Q: What does transition-state theory on RPBE with r2SCAN+rVV10's prefactor give for a single W adatom at a densely packed step edge of Cu(100) (remark: the same calculation in r2SCAN+rVV10 missed its lab check on barriers; the adatom is metastable, as it's lower once it enters or rearranges the surface; functionals disagree on its spin; the prefactor is assumed, and may be tenfold off)?
A: The rate per path of hopping on the terrace (25 °C) is 94000 s⁻¹, the rate per path of hopping on the terrace (100 °C) is 2.9e+06 s⁻¹, the rate per path of hopping on the terrace (250 °C) is 1.4e+08 s⁻¹ and the rate per path of hopping on the terrace (400 °C) is 1.2e+09 s⁻¹.

Q: What does B2GP-PLYP-D3(BJ)//ωB97X-D3(BJ) give for gaseous SnMe3(OAc) (name: (acetato)trimethyltin) (remark: not checked against measurements)?
A: The vertical ionization energy is 9.83 eV and the adiabatic ionization energy is 8.30 eV.

Task: estimate the transition-state theory on rev-vdW-DF2//r2SCAN+rVV10 result for the reaction [C2H5O]* + HfCl4 → Cl* + [C2H5O]HfCl3 at a full inhibitor layer of ethanol (bound by EtOH + OH* → C2H5O* + H2O; 5.4 per nm²), less one molecule per cell, on amorphous Al2O3 with 7.2 OH per nm² (1.11 nm² cell, gas at 10 Pa) (remark: not checked against measurements; from a constrained structure, not a true saddle; one patch of a glass that a learned potential made; the products lie above the transition state; the slab has a lower form; with estimated vibrations).
Answer: log10 of the net rate per site in s⁻¹, ignoring competing reactions (150 °C) 0.2, log10 of the net rate per site in s⁻¹, ignoring competing reactions (250 °C) 1.2 and log10 of the net rate per site in s⁻¹, ignoring competing reactions (350 °C) 0.9

Q: What does HSE06 give for a vacancy of Ga in free-standing monolayer GaS (remark: the defect holds the carrier little better than the perfect sheet does; such values missed their lab check)?
A: The transition level above valence band (+2/+1) is -0.67 eV, the transition level below conduction band (+2/+1) is 3.91 eV and the transition level relative to the vacuum level (+2/+1) is -7.45 eV.